Task: estimate the r2SCAN meta-GGA result for an O atom (bonded to 1 In, 1 Ga and 1 Zn; 2.84 Å from the defect) at an O vacancy (charge 0; the missing O was bonded to 3 In and 1 Zn; nearest metals In at 1.7 Å, Zn at 1.7 Å, In at 2.3 Å, In at 2.6 Å and Ga at 3.6 Å) in a-InGaZnO4 (remark: not checked against measurements; a learned potential made the glass; with the core hole its sign may differ).
Answer: O 1s BE shift (initial state only) vs. mean O BE of the defect-free film 0.08 eV and O 1s binding energy shift without final-state effects, relative to the same atom in the absence of the defect 0.15 eV